First-principles data

monoclinic Co2FeS4 (C2/m) by r2SCAN (remark: doubtful: it relaxed to a cell whose proportions differ from the given one's by over 8%; without LO-TO splitting) -> highest phonon wavenumber at q = 0 (without LO–TO splitting) 392 cm-1
hexagonal AlInS3 (P6_3/mmc), +2% isotropic strain within the (10-10) plane by PBEsol (remark: without LO-TO splitting) -> highest phonon wavenumber at q = 0 (without LO–TO splitting) 452 cm-1
cubic HgMgPdZr (F-43m) by PET-OMat-S (machine-learned potential) (remark: without LO-TO splitting) -> highest phonon wavenumber at q = 0 (without LO–TO splitting) 223 cm-1
tetragonal InPd2Pt (P4/mmm) by PET-OMat-S (machine-learned potential) (remark: without LO-TO splitting) -> highest phonon wavenumber at q = 0 (without LO–TO splitting) 185 cm-1
C7H12Cl6N6O6 (C2), at 3 GPa by rVV10 (remark: without LO-TO splitting) -> highest phonon wavenumber at q = 0 (without LO–TO splitting) 3583 cm-1
trigonal Cd2Cu4S5Se (P3m1) by PET-OMat-S (machine-learned potential) (remark: without LO-TO splitting) -> highest phonon wavenumber at q = 0 (without LO–TO splitting) 318 cm-1
Ag4CuAl3 (P2/m) by PBEsol (remark: without LO-TO splitting) -> highest phonon wavenumber at q = 0 (without LO–TO splitting) 281 cm-1
tetragonal Ba2GaO4 (I4/mmm) by PBEsol (remark: without LO-TO splitting) -> highest phonon wavenumber at q = 0 (without LO–TO splitting) 503 cm-1